| Formula | System | Theory | Remark | Initial-state energy, EIS, with the lone neutral site and H₂ in the gas phase as the energy zero [eV] | Transition-state energy relative to the isolated neutral site and gas-phase H₂ [eV] | ΔEFS vs. neutral site + H₂(g) [eV] |
|---|---|---|---|---|---|---|
| normal Hf–O bond near the HfSiO₄/Si interface on the (001) face | 1.4 Å into the amorphous HfSiO4 from interface 1, the upper (001) face of Si against HfSiO4, total charge 0, reaction: Hf-O + H2 → Hf-H + H-O | RPBE | one path at one site in one model; not checked against measurements | 0.52 | 3.19 | 2.96 |
| an O vacancy near the interface of SiO2 on 4H-SiC(11-20) | 5.0 Å into the amorphous SiO2 from interface 1, total charge 0, reaction: Si-Si + H2 → Si-H + H-Si | hybrid DFT (HSE06) | one path at one site in one model; not checked against measurements | 0.18 | 2.10 | -0.95 |